Simulation summary

With rev-vdW-DF2, we obtain for RhO(Me-amd) adsorbed on the Rh(111) surface (Me-amd: N,N'-dimethylacetamidinate) a d(C–C) in the adsorbate of 1.52 angstrom and an internal Rh-O bond length of the adsorbate of 1.97 angstrom.

With optB88-vdW//rev-vdW-DF2, we obtain for CH3CH2CH2CH2* → CH3CH2CH2CH* + H* on Ni(111) (remark: not checked against measurements) a reaction energy with each species adsorbed separately of -0.22 eV.

With ωB97M-V//ωB97X-D3(BJ), we obtain for the reactant complex of the gas-phase ligand exchange ScCp2Cl + AlH3 → ScHCp2 + AlH2Cl (total electron spin 0) (remark: not checked against measurements) an enthalpy minus the summed enthalpies of the isolated reactants, all at 298 K of -74.4 kJ/mol.

With r2SCAN+rVV10, we obtain for one Rh atom on free-standing graphene with a divacancy whose 4 rim atoms each carry one H (where it lands, in a periodic sheet of 74 atoms) an electron work function at the surface on the atom's side of 3.94 eV.

With RPBE, we obtain for interstitial O solute at the symmetric tilt grain boundary of θ-CuAl2 with boundary plane (101) and tilt axis [010] (solute concentration at the boundary of 1 atom/0.92 nm²) (remark: not checked against measurements; a lower structure of the clean boundary exists) a change in ideal work of separation per segregant atom, Rice-Wang thermodynamic model, segregant remaining at its as-fractured site (negative if embrittling) of 0.27 eV.

With LAK on r2SCAN geometries, we obtain for a Ga atom (bonded to 4 O; 3.60 Å from the defect) at an O vacancy holding one H (charge -1; as H on metal; the missing O was bonded to 2 In and 1 Zn; nearest metals In at 2.1 Å, In at 2.1 Å, Zn at 2.2 Å, Zn at 2.7 Å and Zn at 3.6 Å) in InGaZnO4 in a low-density amorphous state at 4.75 g/cm³ (remark: such values missed their lab check; a learned potential made the glass; metals trap two of the electrons, and in HSE06 such forms are almost never as stable as charge +1) a gallium-71 quadrupolar coupling C_Q of 21.6 MHz.

With HSE, we obtain for a silicon dangling bond back-bonded to three nitrogen atoms near the interface of Si3N4 on polar GaN faces (1.0 Å into the amorphous Si3N4 from interface 2, the N face, (000-1), of GaN against Si3N4, total charge 0, reaction: Si-H + H2O → Si-OH + H2) (remark: one path at one site in one model; not checked against measurements) an Ea (forward) of 1.88 eV, an ETS − EFS of 1.50 eV and an energy of the final state relative to the initial state of 0.37 eV.

Calculations on the surface reaction CH3CH2CHC_ads → CH3CHCHC_ads + H_ads on IrAl(110), Al/Ir termination with rev-vdW-DF2 (remark: this method missed its lab check) yield a reaction barrier measured from the adsorbed reactant of 0.63 eV.

Calculations on one Co atom on free-standing pristine hexagonal bilayer SiO2 with RPBE on r2SCAN+rVV10 geometries (remark: the same calculation in r2SCAN+rVV10 missed its lab check) yield an E_bind at the most favourable binding site, free-atom reference, positive when bound of -0.69 eV and a transition-state energy for penetration relative to the free atom of 0.68 eV.

With HSE, we obtain for Cl_O in baddeleyite (ZrO2) (charge 0, spin 1/2, on the O site with 3 Zr at a mean 2.09 Å, about C1 symmetry, nucleus: Zr with 7 O at 2.06 to 2.30 Å, 5.58 Å from the atom with the most spin) (remark: not checked against measurements) a CQ(⁹¹Zr) of -25.8 MHz and a η of 0.31.

Calculations on the Si adatom on the mixed Pd/Si-terminated Pd2Si(10-10) surface (Fe2P structure) (most stable termination, unreconstructed) with r2SCAN + transition-state theory with r2SCAN vibrations (remark: this method missed its lab check on pure metals' adatoms; the vibrations may not be converged with the k-points; the crystal distorts easily, so it may depend on the cell; may be far off, as the crystal is nearly unstable) yield a log₁₀(D⊥ / cm² s⁻¹) of the defect at 300 °C, perpendicular to [001] of -8.7, a lg(δD) for surface mass transport, δD in cm³/s, T = 100 °C, across [001], stoichiometric crystal of -31.2, a lg(δD) for surface mass transport, δD in cm³/s, T = 300 °C, across [001], stoichiometric crystal of -23.8 and a lg(δD) for surface mass transport, δD in cm³/s, T = 400 °C, across [001], stoichiometric crystal of -21.8.

Calculations on a Zn atom (bonded to 4 O; 3.73 Å from the defect) at an O vacancy (charge 0; the missing O was bonded to 2 In and 2 Zn; nearest metals In at 1.5 Å, Zn at 1.9 Å, In at 2.6 Å, Zn at 3.0 Å and Zn at 3.0 Å) in non-crystalline In-Zn oxide of metal composition In:Zn = 1:2 with LAK on r2SCAN geometries (remark: such values missed their lab check; a learned potential made the glass) yield a ⁶⁷Zn quadrupole coupling C_Q (eQV_zz/h) of 17.8 MHz.

Calculations on the reaction O-H* + O-HfBr3* → (O)2HfBr2* + HBr (later ligand exchange; following O-H* + HfBr4 → O-HfBr3* + HBr; the grafted Hf is bonded to one O and one OH of the surface) on a-SiO2 with 4.1 OH/nm² (1.45 nm² supercell) with HSE06-D3(BJ)//r2SCAN+rVV10 (remark: r2SCAN+rVV10 missed its lab check on barriers; one patch of a glass that a learned potential made) yield an activation energy of 0.67 eV, a reverse barrier from the adsorbed products of 0.24 eV and an energetic span δE, max(Ej − Ei) with state j after state i, desorption included of 0.88 eV.

Calculations on the fcc Rh(111) / 7 atomic planes of N-terminated WC-type TaN(0001) / fcc Rh(111) junction (bottom-to-top order, 16:13:16 commensurate interface supercell (surface cells per layer), max. strain 1%, layer-to-layer twist of close-packed rows 14°, then 14°, top electrode twinned with respect to the bottom one) with r²SCAN (remark: an idealized interface) yield an interlayer spacing between the TaN and the upper Rh of 1.81 angstrom, a minimum N-Rh distance at the interface between the TaN and the upper Rh of 1.97 angstrom and a minimum Ta-Rh distance at the interface between the TaN and the upper Rh of 2.97 angstrom.

Calculations on the first transition state in the aqueous cleavage of the Si-O bond of Si(OH)2-O in the ring Si(OH)2O(Si(OH)2O)2 (a cluster model of strained SiO2) by OH⁻ (3 further explicit waters, etchant at 1 mol/L, associative path; at this point: Si-O forms and 2 H transfers) with B3LYP-D4/C-PCM yield a Si–O(leaving group) distance of 1.754 angstrom, an abs(ν_imag) of 963 1/cm, a length of the partially formed Si-O bond of 1.869 angstrom and an angle between the forming bond and the leaving-group bond of 178 °.

Calculations on the gas-phase dissociative electron attachment e⁻ + ZnH(SiMe3) → ZnH⁻ + SiMe3 with PBE0-D3(BJ)//ωB97X-D3(BJ) (remark: not checked against measurements) yield a 0 K thermochemical limit for the reaction of 1.99 eV.